Computed values

Calculations on a Ga atom (bonded to 5 O; 3.46 Å from the defect) at an O vacancy holding one H (charge -1; as H on metal; the missing O was bonded to 1 In and 2 Ga; nearest metals Ga at 1.6 Å, Ga at 2.0 Å, In at 2.2 Å, Ga at 3.3 Å and Ga at 3.3 Å) in In-Ga-O in the amorphous phase (In:Ga at. ratio 1:5) with DFT (r2SCAN) (remark: such values missed their lab check; a learned potential made the glass; metals trap two of the electrons, and in HSE06 such forms are almost never as stable as charge +1) yield a ⁷¹Ga quadrupolar coupling constant C_Q of -12.7 MHz and an asymmetry parameter η of the electric field gradient tensor of 0.48.

Calculations on a Ga atom (bonded to 5 O; 2.66 Å from the defect) at interstitial H (charge +1; as a hydroxyl; nearest metals Ga at 2.3 Å, Ga at 2.4 Å, Ga at 2.7 Å, Ga at 2.9 Å and Ga at 3.1 Å) in Ga-Zn-O in the amorphous phase (Ga:Zn at. ratio 5:1) with DFT (r2SCAN) (remark: such values missed their lab check; a learned potential made the glass) yield a ⁷¹Ga quadrupolar coupling constant C_Q of -22.6 MHz and an asymmetry parameter η of the electric field gradient tensor of 0.12.

With HSE06 on r²SCAN geometries, we obtain for a Ga atom (bonded to 4 O at 1.82 to 1.87 Å) in amorphous form of Ga<sub>2</sub>O<sub>3</sub> (defect-free, quenched sample 6) (remark: such values missed their lab check; a learned potential made the glass) a ⁷¹Ga quadrupolar coupling constant C_Q of 9.2 MHz.

With HSE06 on r²SCAN geometries, we obtain for a Ga atom (bonded to 5 O at 1.81 to 2.03 Å) in Ga-Zn-O in the amorphous phase (Ga:Zn at. ratio 1:1) (defect-free, quenched sample 3) (remark: such values missed their lab check; a learned potential made the glass) a ⁷¹Ga quadrupolar coupling constant C_Q of -18.6 MHz.